[r²SCAN] tetragonal ScNi4Ge2 (P42/mnm), anion: Ge: ΔE_hydrolysis (to GeH4) = -1.84 eV per H₂O